Crystal & Symmetry & System & Method & Remark & Result \\
\hline
orthorhombic Au2Ru2MoTa & Amm2, no. 38 & - & N12 & - & DOS within ~0.4 eV of E$_{F}$ 0.692 states/eV per atom \\
Ag$_{2}$PdPt$_{5}$ & Amm2 & - & AM05 & - & DOS within ~0.4 eV of E$_{F}$ 1.084 states/eV per atom \\
RhPtO$_{2}$ & R$\bar{3}$m & - & mBEEF & - & DOS within ~0.4 eV of E$_{F}$ 0.141 states/eV per atom \\
Fe$_{3}$GaSi$_{2}$ & P6/mmm & -0.8% biaxial strain in the (0001) plane & TM & - & DOS within ~0.4 eV of E$_{F}$ 0.425 states/eV per atom; maximum local spin moment 1.631 μB \\
TiNb4 & Fmmm & - & DFT-LDA & - & DOS within ~0.4 eV of E$_{F}$ 1.404 states/eV per atom \\
Ba$_{2}$Au$_{2}$Ag$_{2}$SnGe$_{3}$ & C2 & - & r2SCAN meta-GGA & - & DOS within ~0.4 eV of E$_{F}$ 0.353 states/eV per atom; isotropic shear modulus μ (Hill approximation) 33.09 GPa; E$_{Hill}$ 85.00 GPa; frequency of the highest optical mode at Γ in the computed cell 194.5 cm-1; Poisson's ratio from the Hill-averaged bulk and shear moduli 0.284; isotropic aggregate V$_{P}$ 3.592 km s⁻¹ \\
Sc$_{3}$Co$_{6}$AlIn$_{2}$ & C2/m & - & BEEF-vdW & - & DOS within ~0.4 eV of E$_{F}$ 0.544 states/eV per atom \\
Ir$_{7}$Ru & P$\bar{6}$m2 & - & r2SCAN meta-GGA & - & DOS within ~0.4 eV of E$_{F}$ 1.124 states/eV per atom; isotropic shear modulus μ (Hill approximation) 156.5 GPa; E$_{Hill}$ 411.8 GPa; frequency of the highest optical mode at Γ in the computed cell 212.9 cm-1; ΔH$_{mix}$ from the P63/mmc end members Ru and Ir -30.68 meV/atom; Poisson's ratio from the Hill-averaged bulk and shear moduli 0.316 \\
La$_{4}$CuAu$_{2}$Ge & Pmm2 & - & HSE06 hybrid DFT & - & DOS within ~0.4 eV of E$_{F}$ 0.751 states/eV per atom; frequency of the highest optical mode at Γ in the computed cell 143.4 cm-1; ΔE$_{mix}$ vs. Pmm2 La$_{4}$Au$_{3}$Ge and Pmm2 La$_{4}$Cu$_{3}$Ge 0.009 meV/atom \\
AuAl & P4/nmm & - & OFR2 & - & DOS within ~0.4 eV of E$_{F}$ 0.276 states/eV per atom \\
SrMg$_{4}$ & Fmmm & - & BEEF-vdW & - & DOS within ~0.4 eV of E$_{F}$ 0.646 states/eV per atom \\
BaTeSeS & Pmm2 & - & mBEEF & - & DOS within ~0.4 eV of E$_{F}$ 0.171 states/eV per atom \\
AlB$_{6}$N$_{4}$P$_{3}$ & R3m & -1.5% biaxial strain in the (0001) plane & r2SCAN meta-GGA & - & DOS within ~0.4 eV of E$_{F}$ 0.040 states/eV per atom; energy difference ΔE with respect to the unstrained lattice 6.830 meV/atom; mean in-plane stress σ$_{∥}$ (positive = tensile) -8.067 GPa \\
Ta$_{8}$Co$_{2}$SiGe & P422 & - & vdW-DF3-opt2 & - & DOS within ~0.4 eV of E$_{F}$ 0.837 states/eV per atom; ΔE$_{mix}$ vs. I422 Ta$_{4}$CoSi and I422 Ta$_{4}$CoGe -2.286 meV/atom \\
LaSi$_{2}$Sb & P4/mmm & - & TM & doubtful & DOS within ~0.4 eV of E$_{F}$ 0.538 states/eV per atom \\
La2AgF8 & C2/m & - & DFT-LDA & - & DOS within ~0.4 eV of E$_{F}$ 0.248 states/eV per atom \\
AlCd & P$\bar{3}$m1 & 4 + 4 superlattice & HSE06 hybrid DFT & doubtful: differences from other cells or methods may come from unequal k-meshes, smearings or other settings & DOS within ~0.4 eV of E$_{F}$ 0.337 states/eV per atom \\
SrCu3S4 & Cmmm & - & DFT (PBEsol) & - & DOS within ~0.4 eV of E$_{F}$ 0.326 states/eV per atom; frequency of the highest optical mode at Γ in the computed cell 370.2 cm-1 \\
Ga$_{2}$Al$_{3}$O$_{8}$ & C2/m & -1% biaxial strain in the (010) plane & DFT-LDA & - & DOS within ~0.4 eV of E$_{F}$ 0.372 states/eV per atom \\
LaLuNi6Cu4 & P6/mmm & - & HSE06 hybrid DFT & - & DOS within ~0.4 eV of E$_{F}$ 0.405 states/eV per atom; frequency of the highest optical mode at Γ in the computed cell 309.3 cm-1; ΔE$_{mix}$ vs. P6/mmm LaNi$_{3}$Cu$_{2}$ and P6/mmm LuNi$_{3}$Cu$_{2}$ 3.527 meV/atom \\
1T-NbS$_{2}$ & - & - & BEEF-vdW & - & DOS within ~0.4 eV of E$_{F}$ 0.536 states/eV per atom \\
RuPdAl$_{2}$ & P4/mmm & - & HSE06 hybrid DFT & - & DOS within ~0.4 eV of E$_{F}$ 0.157 states/eV per atom \\
Ti5MoAl2C4 & P3m1 & - & HSE06 hybrid DFT & - & DOS within ~0.4 eV of E$_{F}$ 0.236 states/eV per atom \\
La$_{2}$Ni$_{3}$PdAs$_{4}$ & C222 & - & DFT (PBEsol) & - & DOS within ~0.4 eV of E$_{F}$ 0.481 states/eV per atom; frequency of the highest optical mode at Γ in the computed cell 246.8 cm-1 \\
TaTiNb$_{4}$Si$_{4}$ & P4/m & - & HSE06 hybrid DFT & - & DOS within ~0.4 eV of E$_{F}$ 0.383 states/eV per atom \\
MoW$_{2}$RuCN & Imm2 & - & HSE06 hybrid DFT & - & DOS within ~0.4 eV of E$_{F}$ 0.317 states/eV per atom; ΔE$_{mix}$ vs. Imm2 Mo$_{3}$RuCN and Imm2 W$_{3}$RuCN -14.21 meV/atom \\
LaFeC & P4/nmm & - & HSEsol & - & DOS within ~0.4 eV of E$_{F}$ 0.591 states/eV per atom \\
Ir$_{4}$PdAuZn$_{6}$ & I4/mmm & +2% uniaxial strain along [001], other dimensions held & HSEsol & - & DOS within ~0.4 eV of E$_{F}$ 0.281 states/eV per atom; energy difference ΔE with respect to the unstrained lattice 4.602 meV/atom; uniaxial stress σ (positive in tension) 5.236 GPa \\
HfZrIr4Ga2 & Cmmm & - & DFT (PBEsol) & - & DOS within ~0.4 eV of E$_{F}$ 0.252 states/eV per atom; isotropic shear modulus μ (Hill approximation) 89.93 GPa; E$_{Hill}$ 239.3 GPa; frequency of the highest optical mode at Γ in the computed cell 262.8 cm-1; ΔE$_{mix}$ vs. I4/mmm HfIr$_{2}$Ga and I4/mmm ZrIr$_{2}$Ga 0.309 meV/atom; Poisson's ratio from the Hill-averaged bulk and shear moduli 0.330 \\
hexagonal AgTi3N2 & P6_3/mmc, no. 194 & - & r2SCAN meta-GGA & doubtful: the average over energy may be far from the value at the Fermi level itself, and can even change the other way & DOS within ~0.4 eV of E$_{F}$ 0.585 states/eV per atom \\
Ta$_{3}$GaC$_{2}$ & P6$_{3}$/mmc & - & HSE06 hybrid DFT & - & DOS within ~0.4 eV of E$_{F}$ 0.143 states/eV per atom \\
InSnBi & F$\bar{4}$3m & - & r2SCAN+rVV10+SOC & doubtful & DOS within ~0.4 eV of E$_{F}$ 0.412 states/eV per atom \\